First-principles data

monoclinic ordered Zr$_{0.25}$Ti$_{0.75}$Si$_2$ (space group Cm, no. 8)
functional: GGA-PBEsol
average DOS within approximately ±0.4 eV of the Fermi level: 0.280 states/eV per atom

CrTa$_3$Se$_8$, two-dimensional crystal
functional: DFT-LDA
average DOS within approximately ±0.4 eV of the Fermi level: 0.374 states/eV per atom
spin polarisation in the vicinity of the Fermi level: -10.04 %
maximum site-projected spin moment: 1.584 Bohr magnetons

NiB (space group Cmcm), Cu substituting for Ni, 25% Cu
functional: GGA-PBEsol
average DOS within approximately ±0.4 eV of the Fermi level: 0.361 states/eV per atom

hexagonal VMoS$_2$Te$_2$ (space group P-6m2, no. 187), $\mathrm{In_{Mo}}$ center, 1/4 substitution
functional: PBE+D3(BJ)
average DOS within approximately ±0.4 eV of the Fermi level: 0.605 states/eV per atom
spin polarisation in the vicinity of the Fermi level: -8.49 %
total spin moment m$_s$ of the cell: 3.996 Bohr magnetons
maximum site-projected spin moment: 0.830 Bohr magnetons

cubic ordered Nb$_3$Al$_{0.5}$Ga$_{0.5}$ (space group Pm-3, no. 200)
functional: GGA-PBEsol
average DOS within approximately ±0.4 eV of the Fermi level: 1.228 states/eV per atom

CsCl-type ruthenium aluminide
functional: optB88-vdW
average DOS within approximately ±0.4 eV of the Fermi level: 0.690 states/eV per atom

rhombohedral Zr$_2$Hf$_2$C$_3$ (space group R3m, no. 160)
functional: GGA-PBEsol
average DOS within approximately ±0.4 eV of the Fermi level: 0.367 states/eV per atom

rhombohedral SnIn$_3$Au$_2$ (space group R-3m, no. 166), $\mathrm{Cd_{Au}}$ center (next to 5 In and 3 Sn), Cd doping level: 25%
functional: r²SCAN+rVV10
average DOS within approximately ±0.4 eV of the Fermi level: 0.343 states/eV per atom

cubic Si$_4$Ge$_3$C (space group P-43m, no. 215), $\mathrm{V_{C}}^{0}$ center, calculated in a cell of 64 atoms
functional: GFN1-xTB (tight binding)
average DOS within approximately ±0.4 eV of the Fermi level: 0.289 states/eV per atom

orthorhombic ordered Zr$_{0.5}$Ti$_{0.5}$Si$_2$ (space group Amm2, no. 38), $\mathrm{Zr_{Ti}}^{0}$ center, calculated in a cell of 30 atoms
functional: GGA-PBEsol
average DOS within approximately ±0.4 eV of the Fermi level: 0.276 states/eV per atom

orthorhombic NbTiSi$_4$ (space group F222, no. 22), $\mathrm{Si_{Nb}}^{0}$ center, calculated in a cell of 36 atoms
functional: PW91
average DOS within approximately ±0.4 eV of the Fermi level: 0.356 states/eV per atom

trigonal PtSnSe$_4$ (space group P-3m1, no. 164), $\mathrm{N_{Se}}$ center (next to 3 Pt), 1/16 substitution
functional: PBE+D3(BJ)
average DOS within approximately ±0.4 eV of the Fermi level: 0.254 states/eV per atom

orthorhombic Re$_2$Nb$_2$TaSc (space group Imm2, no. 44), $\mathrm{Zr_{Nb}}$ center, Zr doping level: 12.5%
functional: GGA-PBE
average DOS within approximately ±0.4 eV of the Fermi level: 0.565 states/eV per atom

trigonal Cr$_2$SiTe$_6$ (space group P-3m1, no. 164)
functional: rev-vdW-DF2
average DOS within approximately ±0.4 eV of the Fermi level: 0.525 states/eV per atom
spin polarisation in the vicinity of the Fermi level: 36.11 %
maximum site-projected spin moment: 2.697 Bohr magnetons

rhombohedral Sn$_2$CuAuNi$_4$ (space group R-3m, no. 166)
functional: GGA-PBE
average DOS within approximately ±0.4 eV of the Fermi level: 0.505 states/eV per atom

trigonal NbTaC (space group P3m1, no. 156), $\mathrm{Nb_{Ta}}^{0}$ center, calculated in a cell of 27 atoms
functional: WC
average DOS within approximately ±0.4 eV of the Fermi level: 0.390 states/eV per atom

orthorhombic AgPdMg$_2$ (space group Cmmm, no. 65), $\mathrm{Au_{Ag}}$ center, (110)-oriented, in-plane biaxial strain of +1.2%, 1 of 8 sites doped
functional: GGA-PBE
average DOS within approximately ±0.4 eV of the Fermi level: 0.350 states/eV per atom

rhombohedral Hf$_2$CN (space group R-3m, no. 166), $\mathrm{C_{N}}^{0}$ center, calculated in a cell of 28 atoms
functional: TPSS
average DOS within approximately ±0.4 eV of the Fermi level: 0.218 states/eV per atom

cubic Bi$_2$Pt$_3$S$_2$ (space group I2$_1$3, no. 199), $\mathrm{V_{S}}^{0}$ center, calculated in a cell of 28 atoms
functional: GGA-PBE
average DOS within approximately ±0.4 eV of the Fermi level: 0.308 states/eV per atom

TiWAl6 (space group C2/m), neutral W-on-Al antisite (next to 8 Al, 1 Ti and 3 W), 24-atom cell
functional: SCAN
average DOS within approximately ±0.4 eV of the Fermi level: 0.459 states/eV per atom

1T-PtSe2 (space group P-3m1), neutral Se interstitial, under +1.6% of biaxial strain in the (0001) plane, 27-atom cell
functional: GGA-PBE
average DOS within approximately ±0.4 eV of the Fermi level: 0.382 states/eV per atom

WSi3C4 (space group P3m1), Al substituting for Si (site 3 of 6), 5.56% Al
functional: r²SCAN
average DOS within approximately ±0.4 eV of the Fermi level: 0.223 states/eV per atom

bct tin (space group I4/mmm, no. 139)
functional: DFT-LDA
average DOS within approximately ±0.4 eV of the Fermi level: 0.552 states/eV per atom

TaMo2ReS4Te4 (space group Pm)
functional: r²SCAN+rVV10
average DOS within approximately ±0.4 eV of the Fermi level: 0.297 states/eV per atom

IrPd2Ni5Si8 (space group Pm)
functional: GGA-PBE
average DOS within approximately ±0.4 eV of the Fermi level: 0.307 states/eV per atom

rhombohedral GeSi$_4$C$_4$Sn (space group R3m, no. 160)
functional: MS2
average DOS within approximately ±0.4 eV of the Fermi level: 0.120 states/eV per atom

tetragonal PdIrGe (space group P4/nmm, no. 129), $\mathrm{In_{Pd}}$ center, 1/8 substitution
functional: optB86b-vdW
average DOS within approximately ±0.4 eV of the Fermi level: 0.515 states/eV per atom

trigonal VSiC$_2$ (space group P3m1, no. 156)
functional: DFT-LDA
average DOS within approximately ±0.4 eV of the Fermi level: 0.431 states/eV per atom

cubic spinel In$_5$AgS$_8$ (space group F-43m, no. 216)
functional: DFT-LDA
average DOS within approximately ±0.4 eV of the Fermi level: 0.037 states/eV per atom

orthorhombic ReMoS$_2$Te$_2$ (space group Imm2, no. 44), $\mathrm{Te_{i}}^{0}$ center, calculated in a cell of 24 atoms
functional: optB88-vdW
average DOS within approximately ±0.4 eV of the Fermi level: 0.341 states/eV per atom

ZrTe2 (space group P-3m1), under +1.5% of biaxial strain in the (0001) plane
functional: r²SCAN
average DOS within approximately ±0.4 eV of the Fermi level: 0.259 states/eV per atom

orthorhombic NiFeB$_2$ (space group Amm2, no. 38), $\mathrm{V_{B}}^{0}$ center (site 2 of 2), calculated in a cell of 24 atoms
functional: GGA-PBE
average DOS within approximately ±0.4 eV of the Fermi level: 0.477 states/eV per atom
spin polarisation in the vicinity of the Fermi level: -13.91 %
total spin moment m$_s$ of the cell: 5.655 Bohr magnetons
maximum site-projected spin moment: 1.466 Bohr magnetons